{"formula": "atomic O adsorbed on amorphous SiO2 with 4.1 F per nm²", "case": "coverage of 0.69 nm⁻²", "xc": "r2SCAN+rVV10", "remark": "not checked against measurements; distant slab atoms move, so it may depend on the cell's size; one small patch, and a learned potential made the glass; the surface is metastable, as it has a lower form; a bond of the surface opens", "adsorbate binding energy E_b (more negative = stronger binding) [eV]": -1.60, "E_ads (vs. ½ O2) [eV]": 1.23}